Calculated properties

Crystal	System	Functional	Remark	Result
bare α-Al2O3(0001)	ordered monolayer of the carboxylic acid C12H24O2 (R-COOH → RCOO* + H*, R = undecyl, H* on a surface anion), 3.41 molecules per nm², 2 per cell	optB88-vdW on rev-vdW-DF2 geometries	not checked against measurements	energy of reaction per attached molecule starting from the unfunctionalised substrate and the gas (negative if downhill) -3.62 eV
clean Au(111)	ordered monolayer of the phosphonic acid C18H39O3P (R-PO(OH)2 → RPO3H* + ½ H2, R = octadecyl), 3.92 molecules per nm², 2 per cell	r2SCAN+rVV10 on rev-vdW-DF2 geometries	not checked against measurements; without the herringbone reconstruction	energy of reaction per attached molecule starting from the unfunctionalised substrate and the gas (negative if downhill) -2.02 eV; φ (uncoated substrate) 5.30 eV
bare Ru(0001)	ordered monolayer of the alkyne C20H38 (R-C≡CH → RCC* + ½ H2, R = octadecyl), 3.97 molecules per nm², 1 per cell	r2SCAN+rVV10 on rev-vdW-DF2 geometries	not checked against measurements	energy of reaction per attached molecule starting from the unfunctionalised substrate and the gas (negative if downhill) -4.31 eV; φ (uncoated substrate) 5.16 eV
bare TiN(100)	ordered monolayer of the thiol C12H10S (R-SH → RS* + ½ H2, R = biphenyl-4-yl), 3.74 molecules per nm², 1 per cell	optB88-vdW on rev-vdW-DF2 geometries	not checked against measurements	energy of reaction per attached molecule starting from the unfunctionalised substrate and the gas (negative if downhill) -2.23 eV
clean Cu(111)	ordered monolayer of the sulfonic acid C10H5F17O3S (R-SO3H → RSO3* + ½ H2, R = 1H,1H,2H,2H-perfluorodecyl), 3.64 molecules per nm², 2 per cell	r2SCAN+rVV10 on rev-vdW-DF2 geometries	not checked against measurements	energy of reaction per attached molecule starting from the unfunctionalised substrate and the gas (negative if downhill) -2.22 eV; φ (uncoated substrate) 4.93 eV
bare monoclinic HfO2(001)	ordered monolayer of the alcohol C8H18O (R-OH → RO* + H*, R = octyl, H* on a surface anion), 2.53 molecules per nm², 2 per cell	rev-vdW-DF2	not checked against measurements	energy of reaction per attached molecule starting from the unfunctionalised substrate and the gas (negative if downhill) -2.77 eV; grafting energy per unit area from the vapour onto the ungrafted surface (negative = favourable) -7.0 eV/nm²
bare Mo(110)	ordered monolayer of the sulfonic acid C18H38O3S (R-SO3H → RSO3* + ½ H2, R = octadecyl), 3.58 molecules per nm², 1 per cell	BEEF-vdW on rev-vdW-DF2 geometries	not checked against measurements	energy of reaction per attached molecule starting from the unfunctionalised substrate and the gas (negative if downhill) -3.31 eV; φ (uncoated substrate) 4.79 eV
clean monoclinic ZrO2(-111)	ordered monolayer of the phosphonic acid C12H27O3P (R-PO(OH)2 → RPO3H* + H*, R = dodecyl, H* on a surface anion), 4.51 molecules per nm², 2 per cell	r2SCAN+rVV10 on rev-vdW-DF2 geometries	not checked against measurements; a proton has passed between the heads, so the equation gives their average form	energy of reaction per attached molecule starting from the unfunctionalised substrate and the gas (negative if downhill) -3.68 eV
hydroxylated α-quartz SiO2(0001) (9.7 geminal silanols/nm²)	ordered monolayer of the silanetriol C11H24O3Si (O-H* + R-Si(OH)3 → O-Si(OH)2R* + H2O, R = undec-10-enyl), 3.25 molecules per nm², 2 per cell	optB88-vdW on rev-vdW-DF2 geometries	not checked against measurements; the silanes aren't cross-linked; includes a rearrangement of the surface	energy of reaction per attached molecule starting from the unfunctionalised substrate and the gas (negative if downhill) -1.56 eV
TiO2(101) (anatase, clean surface)	ordered monolayer of the amine C4H11N (R-NH2 → RNH2*, R = butyl), 2.58 molecules per nm², 1 per cell	optB88-vdW on rev-vdW-DF2 geometries	not checked against measurements	energy of reaction per attached molecule starting from the unfunctionalised substrate and the gas (negative if downhill) -1.71 eV
clean Ta(110)	ordered monolayer of the carboxylic acid C13H26O2 (R-COOH → RCOO* + ½ H2, R = dodecyl), 4.35 molecules per nm², 1 per cell	r2SCAN+rVV10 on rev-vdW-DF2 geometries	not checked against measurements; a carboxylate has bent over, and binds through its carbon too	energy of reaction per attached molecule starting from the unfunctionalised substrate and the gas (negative if downhill) -4.57 eV
Si(111):H (1 H per topmost Si)	ordered monolayer of the alkyne C14H26 (Si-H* + R-C≡CH → Si-CH=CHR*, R = dodecyl), 5.21 molecules per nm², 2 per cell	rev-vdW-DF2	not checked against measurements	energy of reaction per attached molecule starting from the unfunctionalised substrate and the gas (negative if downhill) -2.44 eV; grafting energy per unit area from the vapour onto the ungrafted surface (negative = favourable) -12.7 eV/nm²